DFT results

Ca3In2O6 (I4/mmm) by PBEsol (remark: doubtful: two programs disagree under PBEsol) -> birefringence (extraordinary less ordinary index) -0.066
Ba3TaNbO8 (R3m) by PBEsol (remark: doubtful: two programs disagree under PBEsol) -> birefringence (extraordinary less ordinary index) 0.035